DFT results

Task: estimate the PBEsol on HSE06 geometries result for an O vacancy (charge +2; 3.7 Å into the amorphous Al2O3 from the interface; nearest its centre are Al at 1.7 Å, O at 2.0 Å and O at 2.0 Å) in a stack of amorphous Al2O3 on amorphous SiO2 (remark: atoms' shifts narrowly missed their lab check; one small model of the interface; includes a wider rearrangement of the stack).
Answer: defect-induced Al 2p core-level binding-energy shift without final-state effects, for an individual atom 1.7 Å from the defect centre 0.89 eV, initial-state O 1s core-level shift (CLS) in binding energy due to the defect for a single atom at 2.0 Å from its centre (lower in value of 2 inequivalent sites there) 1.30 eV, initial-state O 1s BE shift due to the defect for the atom with the higher of 2 distinct values 2.0 Å from its center 1.49 eV, defect-induced Al 2p core-level binding-energy shift without final-state effects, for an individual atom 2.3 Å from the defect centre 1.30 eV, defect-induced O 1s core-level binding-energy shift without final-state effects, for an individual atom 2.4 Å from the defect centre 1.01 eV and defect-induced Al 2p core-level binding-energy shift without final-state effects, for an individual atom 2.5 Å from the defect centre 1.74 eV

Q: What does PBEsol on HSE06 geometries give for an O vacancy (charge 0; 1.1 Å into the amorphous Al2O3 from the interface at the Ga face (0001) of GaN; nearest its centre are Al at 1.7 Å, Ga at 1.8 Å and Al at 2.2 Å) in a stack of Al2O3-covered GaN(0001) (remark: atoms' shifts narrowly missed their lab check; one small model of the interface; the glass has partly ordered)?
A: The defect-induced Al 2p core-level binding-energy shift without final-state effects, for an individual atom 1.7 Å from the defect centre is 0.14 eV, the defect-induced Ga 2p core-level binding-energy shift without final-state effects, for an individual atom 1.8 Å from the defect centre is -0.09 eV, the defect-induced Al 2p core-level binding-energy shift without final-state effects, for an individual atom 2.2 Å from the defect centre is 0.09 eV, the defect-induced O 1s core-level binding-energy shift without final-state effects, for an individual atom 2.6 Å from the defect centre is 0.26 eV, the defect-induced O 1s core-level binding-energy shift without final-state effects, for an individual atom 2.8 Å from the defect centre is 0.20 eV and the defect-induced initial-state O 1s binding-energy shift averaged over 2 atoms 2.9 Å from the defect center is 0.18 eV.

Q: What does PBEsol on HSE06 geometries give for interstitial H (charge -1; 2.3 Å into the GaN from the interface at the N face (000-1) of GaN; nearest its centre are H at 0.0 Å, Ga at 1.8 Å and Ga at 1.8 Å) in a stack of epitaxial Al0.25Ga0.75N on GaN(0001) with no misfit strain relaxation (remark: atoms' shifts narrowly missed their lab check; one small model of the interface; the alloy is an ordered stand-in)?
A: The defect-induced Al 2p core-level binding-energy shift without final-state effects, for an individual atom 3.8 Å from the defect centre is -0.44 eV and the defect-induced initial-state Ga 2p binding-energy shift averaged over 2 atoms 3.8 Å from the defect center is -0.40 eV.

Q: What does PBEsol on HSE06 geometries give for an O vacancy with added S (charge +6; 0.3 Å into the amorphous InGa3Zn2O8 from the interface; nearest its centre are S at 0.0 Å, O at 1.5 Å and O at 1.6 Å) in a stack of amorphous Al2O3 film on amorphous InGa3Zn2O8 (remark: atoms' shifts narrowly missed their lab check; one small model of the interface; includes a wider rearrangement of the stack; an unsure alignment; atoms move off their sites; the passivant doesn't stay bonded at the defect)?
A: The defect-induced Al 2p core-level binding-energy shift without final-state effects, for an individual atom 3.0 Å from the defect centre is 0.76 eV, the defect-induced O 1s core-level binding-energy shift without final-state effects, for an individual atom 3.2 Å from the defect centre is 0.36 eV, the defect-induced Zn 2p core-level binding-energy shift without final-state effects, for an individual atom 3.2 Å from the defect centre is 1.20 eV, the defect-induced O 1s core-level binding-energy shift without final-state effects, for an individual atom 3.3 Å from the defect centre is 0.91 eV, the initial-state O 1s core-level shift (CLS) in binding energy due to the defect for a single atom at 3.4 Å from its centre (lower in value of 2 inequivalent sites there) is 1.22 eV and the initial-state O 1s BE shift due to the defect for the atom with the higher of 2 distinct values 3.4 Å from its center is 1.57 eV.